Simulation summary

HISS + one-dimensional multiphonon theory with HSE06 coupling gives Si_Y in cubic Y2O3 (Ia-3) (6-fold O-coordinated Y site, mean distance 2.28 Å, total magnetic moment 1 μB for q = 0 and 0 μB for q = -1, metastable configuration for q = -1) (remark: one charge is never the lowest (negative U); a lower electronic state was found; such values missed their lab check badly, and real capture can be far faster) a direct NMP electron capture cross section, 300 K, charge state 0 of 1.1e-16 cm².
RPBE on rescaled r²SCAN geometries predicts that O_i in Nb2N (P-31m) (ground-state configuration, O adjacent to 6 Nb and 2 N, for H2O reacting to give dissolved O and free H2) (remark: not checked against measurements) has an E_sol (no ZPE) of 0.50 eV and a solution energy with zero-point vibrational energy (ZPVE) evaluated at the r2SCAN level of 0.29 eV.
PBE0-D3(BJ) on r²SCAN+rVV10 geometries predicts that the reaction Si-O + HCl → Si-Cl + H-O of one molecule with one Si-O bond in a-Hf2Si2O5N2 (for one representative 1.67 Å Si–O bond, attacked Si coordinated by 2 O and 2 N, leaving O by 2 Si, Si–O–Si angle 129°) (remark: barely checked against measurements; a learned potential made the glass; other bonds change too; probably about 0.2 eV too low, to judge by coupled cluster on molecules; the search is unsure in glasses with a metal; the highest of 2 saddles) has an ETS (vs. free gas + empty glass) of 1.57 eV and a transition-state energy above the molecule's lowest state beside the bond of 0.15 eV.
HSE06 on r²SCAN geometries predicts that an O atom (bonded to 3 In; 3.86 Å from the defect) at an O vacancy (charge +2; the missing O was bonded to 2 In and 2 Zn; nearest metals Zn at 2.1 Å, In at 2.2 Å, In at 2.4 Å, Zn at 3.1 Å and In at 3.8 Å) in amorphous InGaZnO_x (In/Ga/Zn molar ratio 3/1/1) (remark: such values missed their lab check; a learned potential made the glass) has a ¹⁷O quadrupole coupling C_Q (eQV_zz/h) of 4.00 MHz.
r²SCAN+rVV10 gives Sb_5 cluster on TiN(111) with F at 100% of the next-layer N sites (putative global minimum, unreacted with the surface) (remark: this method missed its lab check; rests on an intact structure that is metastable against reacting with the surface; an idealized termination) a per-atom dissociation energy of the supported cluster into isolated adatoms of 2.08 eV and an energy cost of splitting off one atom as an isolated adatom of 1.47 eV.
ωB97M-V/C-PCM//B3LYP-D4 with no outer waters predicts that the aqueous half-reaction [VOCl2(OH)(H2O)]⁻ + H2O + H⁺ + e⁻ ⇌ [VCl2(OH)2(H2O)2]⁻ (remark: the same calculation in ωB97M-V/SMD missed its lab check) has a standard reduction potential vs. SHE of 0.33 V.
optB88-vdW on rev-vdW-DF2 geometries predicts that an ordered monolayer of C6H6O (R-OH → RO* + H*, R = phenyl, H* on a surface anion) on unfunctionalized GaN(10-10) (surface density 3.04 molecules per nm², 1 in each cell) (remark: not checked against measurements) has a reaction energy per molecule relative to the uncoated surface and gas-phase molecules (negative = favorable) of -3.37 eV.
PBE0-D3(BJ)/SMD//B3LYP-D4 gives H3PO4-facilitated water attack on cluster-modeled SiO2 (Si(OH)3-OSiH3) with Si-O bond rupture in an aqueous medium (3 additional explicit water molecules, 1 M etchant, associative mechanism) (remark: this method missed its lab check) an Int3 adduct free energy vs. free reactants (25 °C) of 67.3 kJ mol⁻¹.
r²SCAN+rVV10 gives the reaction Br* + H* → HBr(g) (recombinative desorption) at neighbouring atoms of two dimers in one row (Ge-Br and Sn-H) on Ge(001)-(2×1) with all other surface sites capped by H (lateral cell area of 2.56 nm²) (remark: the saddle may be that of another motion) a d(Br–H) at the TS (bond formed) of 1.43 angstrom, a transition-state interatomic distance of the Sn–H bond broken in the reaction of 4.16 angstrom, a transition-state interatomic distance of the Ge–Br bond broken in the reaction of 2.95 angstrom and a lower bound on the magnitude of the imaginary frequency at the transition state of 128 cm-1.
DFT (r2SCAN) predicts that an O atom (bonded to 3 In and 1 Ga; 3.55 Å from the defect) at an O vacancy holding one H (charge -1; as H on metal; the missing O was bonded to 4 In; nearest metals In at 2.0 Å, In at 2.2 Å, In at 2.4 Å, In at 2.6 Å and Ga at 3.4 Å) in amorphous ternary oxide containing indium and gallium in a mole ratio of 2 to 1 (remark: not checked against measurements; a learned potential made the glass; it may ionize in a larger cell; metals trap two of the electrons, and in HSE06 such forms are almost never as stable as charge +1; includes a lasting rearrangement of the glass; without the cell's charged background, about 0.2 eV higher per unit of positive charge; with the core hole its sign may differ) has an initial-state O 1s core-level shift (CLS) from the mean O binding energy in the defect-free film of 0.80 eV and a change in the atom's initial-state O 1s binding energy on introducing the defect of 0.32 eV.
harmonic transition-state theory on optB88-vdW//rev-vdW-DF2 gives NbF5* → NbF4* + F* on Cl-precovered, Si-terminated NbSi2(10-12) (7.8 Cl/nm²) (lateral cell area: 1.53 nm²) (remark: the same calculation in rev-vdW-DF2 missed its lab check on clean surfaces' barriers; the surface itself rearranges; the layer rearranges into a lower form than its reference; the layer has a lower arrangement that the search missed; counts from the reactant's rearranged layer; may be too fast, as any rise to the separated fragments isn't counted) a log10(k1/s⁻¹), forward step, T = 200 °C of 5.3, a log10(k1/s⁻¹), forward step, T = 300 °C of 6.4 and a log10(k1/s⁻¹), forward step, T = 400 °C of 7.1.
r²SCAN on HSE06 geometries gives Sc_Hf in HfO2 (Pca2_1) (charge 0, spin 1/2, about C1 symmetry, nucleus: O with 3 Hf at 2.10 to 2.19 Å and 1 Sc at 2.31 Å, 2.77 Å from the atom with the most spin) (remark: a lower, rearranged state exists; the electron may be partly the host's own; in a test radical the isotropic part was over 25% off the all-electron value) an isotropic hyperfine parameter a for ¹⁷O of -3.84 MHz and an A_dip(¹⁷O) (A∥ = A_iso + 2A_dip) of -4.27 MHz.
rev-vdW-DF2//r²SCAN+rVV10 gives N2H4 on C-type (bixbyite) In2O3(111) after fluorination to 3.4 bridging F per square nanometre (molecular adsorption, coverage 0.56 nm⁻²) (remark: not checked against measurements) an Ead (negative values indicate attraction to the surface) of -1.53 eV.
CCSD(T) with measured sublimation enthalpies and rev-vdW-DF2's formation energy of the solid gives the reaction MoO2Cl2(g) + 10 SiHCl3(g) → MoSi2(s) + 8 SiCl4(g) + 3 H2(g) + 2 H2O(g) an enthalpy of reaction at 298 K of -3.86 eV.
ωB97M-V//ωB97X-D3(BJ) predicts that gaseous Mn(OH)(acac) (name: (acetylacetonato)(hydroxo)manganese) has a ΔE_relax (cation, neutral geometry → cation geometry) of -1.03 eV.
HSE06 on r²SCAN+rVV10 geometries predicts that wurtzite-type AlN with boron substituted on 8.33% and yttrium on 8.33% of the cation sites (zero stress, single Al40B4Y4N48 SQS, homogeneous polarization switching via the nonpolar h-BN-like phase) has a computed energy gap (at the transition state) of 3.79 eV.
DFT (PBEsol) gives a lone lead adatom on monolayer MoSe2 (remark: the same calculation in r2SCAN+rVV10 missed its lab check on metal adatoms) an adsorption energy relative to the free atom (negative = bound) of -1.082 eV.
HSE06 on r²SCAN geometries predicts that 4H-SiC (P63mc) doped with titanium to 1.3×10²¹ cm⁻³ (2.78% of the carbon sites) (neutral impurity under periodic boundary conditions, cubic-like (k) site surrounded by 4 Si, site-symmetry group m (Cs), cell held at the undoped r2SCAN lattice, without spin-orbit coupling) (remark: not checked against measurements) has a computed mean energy of the second-lowest Ti d level in the gap (above the valence band edge) of 1.97 eV, a computed bottom of the second-lowest Ti d level in the gap (above the valence band edge) of 1.78 eV, a computed top of the second-lowest Ti d level in the gap (above the valence band edge) of 2.04 eV, a filling of the second-lowest Ti d level in the gap of 100 % and a share on Ti of the second-lowest Ti d level in the gap of 48 %.
LAK on r²SCAN geometries gives an O atom (bonded to 4 In; 3.77 Å from the defect) at interstitial H (charge +1; as a hydroxyl; nearest metals Ga at 2.2 Å, Ga at 2.4 Å, Zn at 2.5 Å, In at 3.0 Å and In at 3.0 Å) in amorphous InGaZnO_x (In/Ga/Zn molar ratio 3/2/1) (remark: such values missed their lab check; a learned potential made the glass; the sign means little, as η is near 1) a ¹⁷O quadrupole coupling C_Q (eQV_zz/h) of 2.29 MHz.
ωB97M-V/SMD//B3LYP-D4 with no outer waters gives the [TiF(OH)2(H2O)3] species in an aqueous medium (octahedral, S = 1/2) a Ti–F Wiberg bond index of 0.58, a smallest Ti–O(hydroxide) Wiberg bond index (WBI) of 0.69, a max Wiberg BO for Ti–hydroxo bonds of 0.71, a lowest Ti–H2O bond order (Wiberg) of 0.19 and a Ti–H₂O Wiberg bond order (highest value) of 0.30.
PBEsol + harmonic transition-state theory on rescaled r²SCAN geometries and vibrations gives B migration by the interstitial mechanism in TaN (P-62m) (at rest B takes a site of N and pushes that atom out, in the slowest direction, within the (001) plane) (remark: not checked against measurements; one saddle of the network is mostly a move of host atoms, with an assumed prefactor; most of the impurity would be trapped at vacancies, so a measured diffusivity would be lower) a log10 diffusivity (m²/s, T = 100 °C) of -50.9, a log10 diffusivity (m²/s, T = 400 °C) of -31.3, a log10 diffusivity (m²/s, T = 800 °C) of -22.2, a diffusion activation energy Q (from the slope of the Arrhenius plot at 400 °C) of 3.25 eV and a log10 of the diffusion pre-exponential factor D0 (m²/s) at 400 °C of -7.0.
rev-vdW-DF2 gives the reaction Ir(hfac)(CO)2* → Ir(CO)2* + hfac* on Ir(211) precovered with 7.7 NH per nm² (1.82 nm² cell, hfac: hexafluoroacetylacetonate) (remark: this method missed its lab check on clean surfaces' barriers; the barrier may be far too high, as the path may not begin at the reactant's lowest pose; DFT didn't follow the whole path; it binds differently on the clean surface) a transition-state energy relative to that on the clean surface, both referenced to the gas phase of 3.01 eV.
DFT (r2SCAN) predicts that He hopping between interstitial positions in Nb (Im-3m) (path: the lowest for long-range travel) (remark: an unconfirmed saddle) has a barrier height for migration of 0.09 eV.
RPBE gives Fe cluster with 4 atoms on Ta(110) (putative global minimum, unreacted with the surface) (remark: the same calculation in r2SCAN+rVV10 missed its lab check) a per-atom dissociation energy of the supported cluster into isolated adatoms of 0.12 eV, an energy cost of splitting off one atom as an isolated adatom of 0.21 eV, a formation energy per metal atom (reference: bulk metal) of 0.17 eV, a per-atom atomisation energy of the adsorbed cluster into gas-phase atoms, leaving the clean slab of 4.10 eV and an E_frag (2 + 2 atoms, fragments adsorbed) of 0.32 eV.